At the DD-r2SCAN + one-dimensional multiphonon theory with HSE06 coupling level, Mg on Si's site next to Ti on Si's site in β-Si3N4 (P63/m) (net spin 1 μB at charge +1 and 0 μB at charge 0) (remark: from an extrapolated curve; near or past the s-wave limit, so it only shows fast capture; such values missed their lab check badly, and real capture can be far faster) shows a direct multiphonon-emission cross section for valence-band hole capture at 300 K, q = 0 of 1e-13 cm².
According to RPBE//rev-vdW-DF2, ZrBr3(ads) → ZrBr2(ads) + Br(ads) on Al-terminated D023-ZrAl3(110) has a barrier height from the adsorbed reactant to the transition state of 0.19 eV.
According to rev-vdW-DF2, SiH3CH3(ads) on Si-terminated t-WSi2(112) (Cl precoverage = 8.0 nm⁻²) (supercell area of 1.24 nm²) (remark: the surface itself rearranges; the layer rearranges into a lower form than its reference; may include a further rebuilding of the surface) has a d(C–H) in the adsorbate of 1.10 Å, a d(C–Si) in the adsorbate of 1.88 Å and a maximum Si-H bond length within the adsorbate of 1.50 Å.
According to GGA-PBEsol, the band of the Hf-O stretch of O bonded to Hf and Mo (the lower in wavenumber of 2 such; one mode per cell) at the reacting site after the step O-H* + MoO2Cl2 → O-MoO2Cl* + HCl on HfO2 (amorphous, surface OH: 6.7 nm⁻²) (1.2 nm² surface cell) (remark: not checked against measurements; one small patch, and a learned potential made the glass; the product may have lower forms; rough, from few k-points) has an I_IR per cell (in-plane, x + y) of 6.1 km/mol.
At the r2SCAN+rVV10 level, the reaction P-O + H2S → P-SH + H-O of one molecule with one P-O bond in BPSG with an atomic ratio B:P:Si = 3:2:14 (modeled as Si28B6P4O75) (transition state of attack on P bonded to 4 O at one representative 1.59 Å bond, leaving O bonded to 1 P and 1 Si, 129° bond angle at that O) (remark: the glass is a bond-switching model; other bonds change too; the highest of 2 saddles; a higher saddle may lie on the way) shows an atoms-in-molecules (AIM) charge on the P undergoing attack of 3.44 e, a Bader effective charge of the departing O atom of -1.53 e, a net Bader charge on the reacting molecule's S of -0.44 e and a Bader effective charge of the H atom that undergoes transfer of 0.68 e.
At the rev-vdW-DF2 on r2SCAN+rVV10 geometries level, the reaction Si-O + NH3 → Si-NH2 + H-O of one molecule with one Si-O bond in BSG (Si30B8O72, B:Si = 4:15) (at one 1.63 Å bond picked for a low transition state and for a low product, with the attacked Si bonded to 4 O, and the leaving O to 1 B and 1 Si at an angle of 137° to the bond) (remark: the same calculation in r2SCAN+rVV10 missed its lab check on reaction energies; the glass is a bond-switching model) shows an energy of the product minus that of the free molecule plus the empty glass of -0.20 eV.
At the binary-encounter-Bethe (BEB) theory on G0W0 levels//ωB97X-D3(BJ) level, gaseous S(NHMe)(NEtMe) (name: (ethylmethylamido)(methylamido)sulfur) (remark: not checked against measurements) shows an ionization rate constant K_iz for Maxwellian electrons at T_e = 2 eV of 7.3e-16 m³/s, an ionization rate constant K_iz for Maxwellian electrons at T_e = 3 eV of 5.1e-15 m³/s, an ionization rate constant K_iz for Maxwellian electrons at T_e = 5 eV of 3e-14 m³/s and an ionization rate constant K_iz for Maxwellian electrons at T_e = 10 eV of 1.5e-13 m³/s.
According to r2SCAN on HSE06 geometries, substitutional Si on the In site paired with substitutional O on the P site in ZB indium(III) phosphide (charge +1, spin 1/2, about Cs symmetry, nucleus: P with 4 In at 2.54 to 2.57 Å, 2.54 Å from the atom with the most spin, mean of 2 alike) (remark: this charge is never the stable one) has a net unpaired spin inside the atomic Voronoi polyhedron of 0.053 electrons.
At the HSE06 on r2SCAN geometries level, a Zn atom (neighbours O at 1.91, 1.95 and 2.02 Å; H at 1.78 Å; nearest metal Zn at 2.95 Å; 1.78 Å from the defect) at an O vacancy holding two H (charge 0; as two H on metals; the missing O was bonded to 4 Zn; nearest metals Zn at 1.6 Å, Zn at 2.1 Å, Zn at 2.1 Å, Zn at 2.7 Å and Zn at 3.5 Å) in amorphous Ga-Zn oxide (Ga:Zn = 1:5) (remark: such values missed their lab check; a learned potential made the glass; includes a lasting rearrangement of the glass) shows a C_Q(⁶⁷Zn) of -18.7 MHz and an electric-field-gradient (EFG) asymmetry η of 0.55.
According to HSE06 on r2SCAN geometries, an O atom (bonded to 1 In, 1 Ga and 1 Zn; to 2 In and 1 Ga without the defect; 2.75 Å from the defect) at an O vacancy with two H 2.2 and 4.7 Å away (charge +2; as one H on metal and a hydroxyl; the missing O was bonded to 2 In, 1 Ga and 1 Zn; the metals nearest to the vacant site are Zn at 2.0 Å, Ga at 2.1 Å, In at 2.5 Å, In at 2.9 Å and Ga at 3.2 Å) in non-crystalline In–Ga–Zn oxide with [In]:[Ga]:[Zn] = 1:2:1 (remark: such values missed their lab check; a learned potential made the glass) has a ¹⁷O C_Q of 3.69 MHz.
At the r2SCAN + T-matrix and Boltzmann transport level, a substitutional Ca dopant in diamond (carbon) (within the relaxation time approximation at 300 K, 1 × 10^20 defects per cm^3, each with charge +2 and 2 unpaired electrons, no scattering by free carriers) (remark: this method missed its lab check on dopants that give free carriers; leaves out scattering by the defect's spin or reorientation; may not be converged in the phonon mesh; rough, as its spin state depends on the k-points) shows a cut-off frequency below which phonon modes account for 50% of the lattice heat conduction of 10 THz and a MFP below which phonons contribute 50% of the lattice thermal conductivity of 200 nm.
At the HSE06 on r2SCAN geometries level, an H atom (of a hydroxyl; nearest O at 0.976 and 2.02 Å; its O has In at 2.20 Å (which has 4 O), Zn at 2.30 Å (5 O), In at 2.37 Å (6 O)) at interstitial H (charge -1; as a hydroxyl; nearest metals Ga at 2.7 Å, Zn at 2.7 Å, In at 2.8 Å, In at 3.0 Å and In at 3.2 Å) in amorphous In-Ga-Zn oxide (In:Ga:Zn = 10:1:1) (remark: such values missed their lab check, which had only other elements; a learned potential made the glass; it may ionize in a larger cell; metals trap two of the electrons, and in HSE06 such forms are almost never as stable as charge +1; includes a lasting rearrangement of the glass) shows a nuclear quadrupole coupling constant C_Q of ²H of 0.266 MHz and an electric-field-gradient (EFG) asymmetry η of 0.02.
At the r2SCAN+rVV10//rev-vdW-DF2 level, the reaction H2* + Cl* → HCl* + H* on Al/Cu-terminated η2-CuAl(001) (axes b < c < a) (remark: not checked against measurements) shows a ΔE_rxn (species adsorbed separately) of 1.35 eV.
According to GGA-PBEsol, Ca-Si co-doped h-BN-like GaN (16.7% Ca, 16.7% Si of cation sites), constrained to be planar (epitaxial constraint: wurtzite-phase (0001), biaxial strain +2%, single quasirandom configuration, Ga32Ca8Si8N48) (remark: not checked against measurements) has an a of 3.302 Å and a unit-cell edge c of 4.835 Å.
According to LAK on r2SCAN geometries, an O atom (bonded to 4 In; 3.50 Å from the defect) at an O vacancy holding two H (charge +2; as one H on metal and a hydroxyl; the missing O was bonded to 2 In and 2 Ga; nearest metals Ga at 1.8 Å, In at 2.4 Å, Ga at 2.4 Å, In at 2.4 Å and Ga at 3.4 Å) in a-In-Ga-O (cation ratio In:Ga = 3:1) (remark: such values missed their lab check; a learned potential made the glass) has a ¹⁷O C_Q of 3.39 MHz.
At the r2SCAN molecular dynamics level, the recoil ejection of H2O from the surface of initially clean a-InGaZnO4 carrying 6.0 HCl per square nanometre (recoil: 2.936 eV to whole H2O, direction: outward normal, surface attachment: 1 O-Ga bond, depth of group's O below highest atom: 1.87 Å, cell: 1.16 nm², temperature: 0 K, one trajectory) (remark: may be off, as the trajectory didn't conserve energy well; a learned potential made the glass) shows a net spin moment inside the atomic spheres of the H2O at 10.3 fs of 0.00 μB, a net spin moment inside the atomic spheres of the H2O at 20.8 fs of 0.00 μB, a net spin moment inside the atomic spheres of the H2O at 35.8 fs of 0.00 μB, a net spin moment inside the atomic spheres of the H2O at 55.3 fs of 0.00 μB, a net spin moment inside the atomic spheres of the H2O at 80.8 fs of 0.00 μB and a net spin moment inside the atomic spheres of the H2O at 110.8 fs of 0.00 μB.
At the r2SCAN meta-GGA level, Hf-for-Ni substitution in amorphous Ni50Zr50 (arithmetic mean over sites) (remark: not checked against measurements; a learned potential made the glass; only 1 site gave a value; sites were chosen for an easy hop of the host's atom) shows a migration energy for exchange with a neighbouring Ni vacancy of 0.08 eV.
At the PBEsol on HSE06 geometries level, substitutional Pt on the Ga site in monoclinic gallia (charge 0, spin 1/2, on the Ga site with 6 O at a mean 2.00 Å, about C1 symmetry, nucleus: O with 3 Ga at 1.84 to 2.01 Å and 1 Pt at 2.29 Å, 2.29 Å from the atom with the most spin) shows a ¹⁷O Fermi contact term of -97.2 MHz, a uniaxial hyperfine constant b of the oxygen-17 nucleus (A∥ = a + 2b) of -21.9 MHz, an electric quadrupole interaction constant eQV_zz/h of O-17 of -2.38 MHz and a net unpaired spin inside the atomic Voronoi polyhedron of 0.145 electrons.
According to RPBE on r2SCAN+rVV10 geometries, isolated W atom on free-standing monolayer 1H-MoS2 with one Nb-for-Mo substitution (remark: the same calculation in r2SCAN+rVV10 missed its lab check; the path crosses beside the opening) has a penetration transition-state energy vs. free atom of -0.78 eV and an energy relative to an adatom on the pristine sheet at the transition state for passing through of 0.53 eV.
According to HISS, the •Si≡C3 defect near the interface of SiO2 on polar-face 4H-SiC in model 3 (0.6 Å into the 4H-SiC from interface 1, the Si face, (0001), of 4H-SiC against SiO2, total charge 0, reaction: Si• + HCl → Si-Cl + H) (remark: one path at one site in one model; the released atom ends up bonded, not free; not checked against measurements) has a forward barrier height of 0.63 eV, a reverse reaction barrier of 3.30 eV and a reaction energy of -2.67 eV.
According to r2SCAN meta-GGA, a Zn atom (bonded to 5 O; 3.94 Å from the defect) at an O vacancy holding two H (charge +2; as one H on metal and a hydroxyl; the missing O was bonded to 4 Zn; nearest metals Zn at 1.9 Å, Zn at 2.0 Å, Zn at 2.2 Å, Zn at 2.4 Å and Zn at 2.7 Å) in a-In-Zn-O (cation ratio In:Zn = 1:5) (remark: not checked against measurements; a learned potential made the glass; without the cell's charged background, about 0.2 eV higher per unit of positive charge; with the core hole its sign may differ) has an initial-state chemical shift of the Zn 1s binding energy from its mean in the defect-free film of -0.55 eV and a Zn 1s binding energy shift without final-state effects, relative to the same atom in the absence of the defect of 0.03 eV.
According to HISS, a regular bond between Si and O near the interface of HfO2/SiO2 on Si0.75Ge0.25(001) under strain to Si (0.5 Å into the amorphous SiO2 from interface 1, the upper (001) face of Si0.75Ge0.25 against SiO2, total charge 0, reaction: Si-O + HCl → Si-Cl + H-O) (remark: one path at one site in one model; an end point may not be fully relaxed; not checked against measurements) has an IS energy referenced to the separated reactants, neutral site and gas-phase HCl of 0.72 eV, an apparent reaction barrier measured from the isolated neutral site and gaseous HCl of 1.45 eV and a final-state energy, E_FS, with the bare neutral site and HCl in the gas phase as the energy zero of 0.63 eV.
At the ωB97M-V/SMD//B3LYP-D4 level, aqueous-phase scission of the germanium–oxygen bond in Ge(OH)-OGeOH (a molecular model for GeO) by the HF2⁻ ion (microsolvated by 3 extra waters, 1 mol/L etchant, associative route) (remark: this method missed its lab check) shows a complexation free energy at 25 °C (reactant complex minus separated reactants) of 29.2 kJ/mol, a ΔG of the first intermediate (adduct) vs. separated reactants at 25 °C of -15.6 kJ/mol, a G(TS2) − G(separated reactants) for H transfer at 25 °C of -5.5 kJ/mol, a second-intermediate free energy referenced to the free reactants (adduct, 25 °C) of -21.2 kJ/mol, a Gibbs energy of the third transition state relative to the separated reactants (2 Ge-O bonds form and Ge-O breaks, 25 °C) of 31.2 kJ/mol and a Gibbs free energy change from the separated reactants to the product complex at 25 °C of -45.4 kJ/mol.
According to PBEsol on r2SCAN+rVV10 geometries, SrZrO3 (perovskite, 8 f.u. cell, 1 Mg in place of Sr) (no residual stress, S.G. Pm, a ≤ b ≤ c in the pseudocubic frame) (remark: this method missed its lab check) has an ε_∞ along a of 4.66, an ion-clamped dielectric constant along b of 4.60 and a cc component of the high-frequency dielectric tensor ε_∞ of 4.59.